Calculated properties

r2SCAN molecular dynamics predicts that a knocked-on oxygen atom in InGaZnO₄ (IGZO) (layered structure with Ga/Zn ordering, lattice parameters b < a < c, bonded to 1 Ga and 3 In, 182-atom cell, 0 K, knock-on direction [-1 0.49 -0.37], 60° away from the nearest bond direction, path passing 0.8 Å from the Zn atom 3.7 Å ahead) (remark: this method missed its lab check in oxides; may be off, as a trajectory didn't conserve energy well; may depend on the k-points and the cell's size; from the kinematics of one head-on collision with a free atom) has a minimum Xe ion energy to give the threshold recoil (for any lasting damage) of 50.9 eV and a minimum electron energy to give the threshold recoil (for any lasting damage) of 128 keV. r2SCAN molecular dynamics gives a knocked-on oxygen atom in HfO₂ (hafnium oxide) (monoclinic baddeleyite, a < b < c, β = 99°, bonded to 3 Hf, 192-atom supercell at 0 K, recoil along [-0.48 0.21 1], 46° from pointing at a bonded neighbour, impact parameter 1.1 Å to the O atom 2.5 Å ahead) (remark: this method missed its lab check in oxides; the pseudopotentials are a few % off in the closest collision; from the kinematics of one head-on collision with a free atom) a minimum Xe ion energy to give the threshold recoil (for any lasting damage) of 219 eV and a minimum electron energy to give the threshold recoil (for any lasting damage) of 434 keV. r2SCAN molecular dynamics predicts that a recoiling N atom in BN (hexagonal BN structure, bonded to 3 B, 192-atom cell at 0 K, at r2SCAN+rVV10's lattice, kicked along [0 -1 1 0.32], 63° from pointing at a bonded neighbour, on a line that passes 1.2 Å from the B atom 2.6 Å ahead) (remark: not checked against measurements; from the kinematics of one head-on collision with a free atom) has a minimum Xe ion energy to give the threshold recoil (for any lasting damage) of 68.0 eV and a minimum electron energy to give the threshold recoil (for any lasting damage) of 134 keV. r2SCAN molecular dynamics gives a knocked-on silicon atom in Si₂N₂O (disilicon dinitride oxide) (sinoite-type, a > b > c, 3 N + 1 O coordinated site, 200 atoms, T = 0 K, recoil ~3° off a bond line and tilted toward that bonded atom, 3° off the closest bond, 97° to the c axis, passing 0.1 Å from the O atom 1.6 Å ahead) (remark: this method missed its lab check in oxides; from the kinematics of one head-on collision with a free atom) a minimum Xe ion energy to give the threshold recoil (for any lasting damage) of 53.6 eV and a minimum electron energy to give the threshold recoil (for any lasting damage) of 306 keV. r2SCAN molecular dynamics predicts that a knocked-on tungsten atom in WS₂ (tungsten disulfide) (polytype 2H, knock-on atom with 6 bonds to S, 150-atom box at 0 K, r2SCAN+rVV10 cell parameters, knock-on direction roughly 3° from [-1010] and 38° away from heading toward a bonded neighbor, S atom 1.9 Å ahead lying 1.5 Å off the launch axis) (remark: not checked against measurements; may be off, as a trajectory didn't conserve energy well; from the kinematics of one head-on collision with a free atom) has a minimum Xe ion energy to give the threshold recoil (for any lasting damage) of 32.0 eV and a minimum electron energy to give the threshold recoil (for any lasting damage) of 1200 keV. r2SCAN molecular dynamics predicts that a recoiling Si atom in SiO2 (α-quartz structure, bonded to 4 O, 180-atom cell at 0 K, kicked along [-0.06 -0.94 1 0.29], 48° from pointing at a bonded neighbour, on a line that passes 1.2 Å from the O atom 1.1 Å ahead) (remark: this method missed its lab check in oxides; from the kinematics of one head-on collision with a free atom) has a minimum Xe ion energy to give the threshold recoil (for any lasting damage) of 58.9 eV and a minimum electron energy to give the threshold recoil (for any lasting damage) of 331 keV.